{"formula": "SnNa₂F₆", "sg": "P4₂/mnm", "xc": "derived from HSE06, and from the study of self-trapping (r2SCAN, with the carrier's self-interaction removed), with any spin-orbit correction", "calculated band gap, with any spin-orbit shift, less the depth of the self-trapped electron's level [eV]": 4.55}
{"formula": "InBiO₃(1 1 0) surface", "sg": "Pna2₁", "xc": "r2SCAN meta-GGA", "remark": "about 0.7 eV more on a face of like energy; a learned potential puts a cut that couldn't be used 0.13 J/m² lower", "semilocal electron affinity [eV]": 2.19, "semilocal ionisation energy [eV]": 5.65}
{"formula": "Sr₄SiAs₄", "sg": "P-43n", "xc": "r2SCAN+rVV10", "volume [Å³/atom]": 28.5}
{"formula": "Rh₇Zr₄Ge₆(1 1 1) surface", "sg": "Im-3m", "xc": "RPBE", "remark": "on (111), next to Rh and Zr", "barrier to splitting adsorbed N2 in RPBE [eV]": 2.04, "barrier to splitting gaseous N2 in RPBE [eV]": 1.71, "energy of N2's fragments side by side in RPBE [eV]": -0.27, "transition-state energy for splitting N2 in RPBE [eV]": 1.706}
{"formula": "Ga₂MgGeN₄", "sg": "I-42m", "xc": "r2SCAN+rVV10", "formation energy [eV/atom]": -0.72}
{"formula": "RbPbAsO4", "sg": "P21/m", "xc": "r2SCAN meta-GGA", "density [g/cm³]": 5.25, "energy above competing phases [meV/atom]": -2, "cohesive energy [eV/atom]": 4.16}
{"formula": "zinc blende InP(3 3 1) surface", "experiment": "InP (F-43m): surface energy 0.86 J/m² (single crystal, (110) face, indentation bend fracture)", "xc": "r2SCAN meta-GGA", "remark": "may be polar", "surface energy [J/m2]": 0.98}
{"formula": "SnBeAg₂Te₄", "sg": "I-4", "xc": "r2SCAN meta-GGA", "electronic permittivity by r2SCAN": 10.77}
{"formula": "zinc-blende GaSb", "sg": "F-43m", "xc": "r2SCAN meta-GGA", "net magnetic moment [μB/atom]": 0.00}
{"formula": "monoclinic NbInO₄", "xc": "derived from HSE06, and from the study of self-trapping (r2SCAN, with the carrier's self-interaction removed), with any spin-orbit correction", "calculated band gap, with any spin-orbit shift, less the depth of the self-trapped hole's level [eV]": 3.13}
{"formula": "AgTe₃(1 0 0) surface", "sg": "Im-3m", "xc": "r2SCAN+rVV10", "adsorption energy of H2O by the try's functional [eV]": -0.36}
{"formula": "Bi6MoO12", "sg": "R-3", "xc": "DD-r2SCANH with spin-orbit coupling", "excess of the least direct gap over the band gap by DD-r2SCANH [eV]": 0.34}